Calculated properties

compound; space group; system; method; density of electronic states g(E) within roughly 0.4 eV on either side of the Fermi level [states/eV per atom]
barium disilicide (BaSi₂); P6/mmm; Cs on the Ba site (Cs(Ba)), with 4.17% cesium; r²SCAN-L; 0.540
Au1 Ga2 La1; R3̄m; In on the Ga site (In(Ga)), 1 out of 16; optB86b-vdW; 0.483
In3Ga3N5As; Cm; -; GGA-PBEsol; 0.082
La3 Ru2 Sn7; P2/m; neutral La self-interstitial (Laᵢ), 24 atoms per supercell; r²SCAN; 0.518